DFT-HSE06 predicts that EuBa₃Br₈ in #139 has a theoretical smallest valence-to-conduction band separation at the same k-point of 3.78 eV.

DFT-r2SCAN gives Al₄PtGd₂Ge₂ in #139 a nearest-neighbour Pt–Al distance of 2.52 Å, a nearest-neighbour Al–Ge distance of 2.77 Å and a nearest-neighbour Gd–Ge distance of 2.98 Å.